Calculated properties

PtBi4 (I4_1/a)
functional: r²SCAN+rVV10
interband ε2 at 0.5 eV: 131
interband ε2 at 0.75 eV: 80
interband ε2 at 1 eV: 55
interband ε2 at 1.25 eV: 44
interband ε2 at 1.5 eV: 34
interband ε2 at 2 eV: 24

CaAl2Si2 (P6_3/mmc)
functional: r²SCAN
interband ε2 at 3 eV: 26
interband ε2 at 5 eV: 9.7

AcZn2AlSi (Imm2)
functional: r²SCAN
interband ε2 at 3 eV: 20
interband ε2 at 5 eV: 6.3

VRh3 (P6_3/mmc)
functional: r²SCAN
interband ε2 at 3 eV: 27
interband ε2 at 5 eV: 7.5

CaMg5 (Cmmm)
functional: r²SCAN
interband ε2 at 3 eV: 3.9
interband ε2 at 5 eV: 1.5

ordered Ta0.5Nb0.5Mn (P4/mmm)
functional: r²SCAN
interband ε2 at 3 eV: 28
interband ε2 at 5 eV: 18

Ca4PtN (C2/c)
functional: r²SCAN
interband ε2 at 3 eV: 5.3
interband ε2 at 5 eV: 4.5

Sr2Pt4Ge3As (P-4m2)
functional: r²SCAN
interband ε2 at 3 eV: 6.7
interband ε2 at 5 eV: 6.6